DFT-r2SCAN run on L10 CoNi finished: lead of the best altermagnetic order over the best other = -533.8 meV per magnetic atom
r²SCAN+U run on nickel(III) oxide (Fddd) finished: lead of the best altermagnetic order over the best other = -119.1 meV per magnetic atom
r²SCAN+U run on VO2 (Pmn21) finished: lead of the best altermagnetic order over the best other = -29.3 meV per magnetic atom
r²SCAN+U run on manganese(III) oxide (C2/c) finished: lead of the best altermagnetic order over the best other = -36.7 meV per magnetic atom
DFT-r2SCAN run on ErFe4Si2 (Pnnm) finished: lead of the best altermagnetic order over the best other = -27.8 meV per magnetic atom
r²SCAN+U run on LuVO3 (Pnma) finished: lead of the best altermagnetic order over the best other = -6.1 meV per magnetic atom
DFT-r2SCAN run on Bi2MnO4 (P21/c) finished: lead of the best altermagnetic order over the best other = -0.3 meV per magnetic atom
DFT-r2SCAN run on BaRuO4 (P21/c) finished: lead of the best altermagnetic order over the best other = -4.3 meV per magnetic atom
r²SCAN+U run on PbCu2O3 (C2/c) finished: lead of the best altermagnetic order over the best other = -9.0 meV per magnetic atom
r²SCAN+U run on V2NF3 (P4/mmm) finished: lead of the best altermagnetic order over the best other = -3.7 meV per magnetic atom
r²SCAN+U run on FeTiO3F (P21) finished: lead of the best altermagnetic order over the best other = -0.3 meV per magnetic atom
DFT-r2SCAN run on TaFe2 (Fd-3m) finished: lead of the best altermagnetic order over the best other = -217.8 meV per magnetic atom
r²SCAN+U run on MnTeO4 (I41md) finished: lead of the best altermagnetic order over the best other = -62.4 meV per magnetic atom
r²SCAN+U run on V5MoO12 (I41md) finished: lead of the best altermagnetic order over the best other = -34.6 meV per magnetic atom
r²SCAN+U run on ZrV10O16 (C222) finished: lead of the best altermagnetic order over the best other = 0.0 meV per magnetic atom
r²SCAN+U run on SrV2O5 (Cccm) finished: lead of the best altermagnetic order over the best other = -2.2 meV per magnetic atom
DFT-r2SCAN run on Fe2GeO5 (C2/c) finished: lead of the best altermagnetic order over the best other = -22.0 meV per magnetic atom
r²SCAN+U run on iron(III) fluoride (P42/mnm) finished: lead of the best altermagnetic order over the best other = -4.2 meV per magnetic atom
r²SCAN+U run on CuNi2O4 (C2/c) finished: lead of the best altermagnetic order over the best other = -1.7 meV per magnetic atom
DFT-r2SCAN run on YbPaO3 (Pnma) finished: lead of the best altermagnetic order over the best other = -0.8 meV per magnetic atom
DFT-r2SCAN run on Y2MnNi2 (Cmce) finished: lead of the best altermagnetic order over the best other = -7.4 meV per magnetic atom
DFT-r2SCAN run on GeRuO4 (P21/c) finished: lead of the best altermagnetic order over the best other = -4.4 meV per magnetic atom
r²SCAN+U run on Mn7Si2O18 (P42/mnm) finished: lead of the best altermagnetic order over the best other = 1.1 meV per magnetic atom, mean altermagnetic splitting = 0.036 eV, largest altermagnetic splitting = 0.24 eV
DFT-r2SCAN run on MnInO(AsO4) (C2/c) finished: lead of the best altermagnetic order over the best other = -3.9 meV per magnetic atom